crystal, space group, method, result
Ti2NiPtAl2, P-6m2, DFT-r2SCAN, product of resistivity and electron mean free path along the least favourable axis 22.8 ×10⁻¹⁶ Ω m²
RhSbSe4, C2/m, r2SCAN+rVV10, elastic stiffness constant C46 -6.3 GPa
Bi2IrCoZr2, Pm, DFT-r2SCAN, Zr 4d orbital occupancy per atom 3.1; centroid of the occupied Zr 4d PDOS (E_VBM = 0) -2.03 eV; Co 3d orbital occupancy per atom 8.1; centroid of the occupied Co 3d PDOS (E_VBM = 0) -1.20 eV; Ir 5d orbital occupancy per atom 8.1; centroid of the occupied Ir 5d PDOS (E_VBM = 0) -2.69 eV
C17H12ClNO5, P-1, r2SCAN+rVV10 shifted to the HSE06 gap, 589 nm refractive index along an indicatrix axis inclined at 22° to b 1.66; principal refractive index at 589 nm (38° from a) 1.83; principal index of refraction at λ = 589 nm with vibration direction 40° from c 2.04
CuRuP, Pmn21, DFT-r2SCAN, average Ru Bader charge 0.02 e; average Cu Bader charge 0.30 e; average P Bader charge -0.32 e
Ga2MnBaGe, P4/mmm, DFT-r2SCAN, product of resistivity and electron mean free path along the least favourable axis 34.8 ×10⁻¹⁶ Ω m²
ThPbLi2Te4, P2/m, r2SCAN+rVV10, average Bader volume of Li 4.4 Å^3; average Bader volume of Pb 26.5 Å^3; average Bader volume of Th 24.1 Å^3; average Bader volume of Te 46.2 Å^3
Zr6Li6HCl18, P1, DFT-r2SCAN, average Bader volume of Li 3.8 Å^3; average Bader volume of Zr 15.1 Å^3; average Bader volume of H 5.8 Å^3; average Bader volume of Cl 29.8 Å^3
Au2AgCu2Pd2, C2/m, DFT-r2SCAN, product of resistivity and electron mean free path along the least favourable axis 14.9 ×10⁻¹⁶ Ω m²
Cr4InAgSe8, F-43m, DFT-r2SCAN, centroid of the occupied Cr 3d PDOS (E_VBM = 0) -2.08 eV; Se 4p orbital occupancy per atom 4.6; centroid of the occupied Se 4p PDOS (E_VBM = 0) -2.86 eV
Sc8As3SeS4, R-3m, DFT-r2SCAN, "absorption cross section per particle volume (C_abs/V) for a small sphere immersed in water, 400 to 700 nm 16 μm²/μm³; absorption cross section per particle volume (C_abs/V) for a small sphere immersed in water, 700 to 1350 nm 21 μm²/μm³"
Ba6Na2Si4O15, P21/c, DFT-r2SCAN, mh at 2° to the (100) plane normal 1.8 m_0; hole effective mass along the b axis 2.3 m_0; hole effective mass at 2 degrees from the crystallographic c direction 16 m_0
MgV4O4(PO4)4, P-1, DFT-HSE06, theoretical band gap Eg 1.7 eV
Pd3Sr2, Immm, DFT-r2SCAN, product of resistivity and electron mean free path along the least favourable axis 43.6 ×10⁻¹⁶ Ω m²
antiperovskite AgFe3N, -, DFT-r2SCAN, distance between the nearest iron and nitrogen atoms 1.94 angstrom; distance between the nearest iron and silver atoms 2.74 angstrom
SrZnGe2O6, C2/c, DFT-r2SCAN, density ρ 4.53 g/cc
CuRuSc2, P4/mmm, DFT-r2SCAN, absorptive part ε2 of the interband dielectric function averaged from 800 to 2500 nm 26
Cd4K3F12, Im-3, DFT-r2SCAN, total magnetic moment per atom 0.0 μB/atom
Ca3B2N4, Immm, r2SCAN shifted to the HSE06 gap, na(589 nm) 1.96; refractive index at 589 nm for light polarized along b 2.01; refractive index n in the crystallographic c direction at λ = 589 nm 2.31
Sn3MgBa4O12, Im-3m, DFT-r2SCAN, Re(ε) at 633 nm 2.1; absorptive part ε2 of the complex permittivity for 633 nm light 0.30
KAcCdSe3, P21/m, r2SCAN+rVV10, distance to the convex hull 67 meV atom⁻¹; cohesive energy 3.94 eV/atom; density ρ 5.07 g/cc; formation enthalpy with spin-orbit coupling -1.570 eV/atom
SnMgY, P-62m, DFT-r2SCAN, average Y Bader charge 1.47 e; average Mg Bader charge 1.41 e; average Sn Bader charge -2.88 e
C2H8AuBrN4S2, C2/c, r2SCAN+rVV10 shifted to the HSE06 gap, static refractive index n(0) 1.94; ion-clamped dielectric constant 3.78; refractive index at a wavelength of 589 nm 2.01; double refraction at long wavelengths 0.280; birefringence value (Δn) at λ = 589 nm 0.321; Abbe no. 18
SnRbCsF4, I4mm, DFT-HSE06, theoretical band gap Eg 4.4 eV